| compound | system | theory | remark | large-signal out-of-plane permittivity over ±1 MV/cm | out-of-plane induced polarization at 1 MV/cm [μC/cm²] | stored energy density at an out-of-plane field of 1 MV/cm [J/cm³] |
|---|---|---|---|---|---|---|
| SrTiO$_{3}$ crystallized in a perovskite lattice | (110) film at +3% biaxial strain, space group Cc, pseudocubic axes a ≤ b, single domain at 0 K and fixed strain | r²SCAN+rVV10 with PBEsol's Born charges and ε∞ | this method missed its lab check; the field probably drives it into or near another form; the cell is polar, so this may be a frozen ferroelectric's response; omits the quantum motion that keeps real SrTiO3 non-polar | 246 | 21.70 | 11.78 |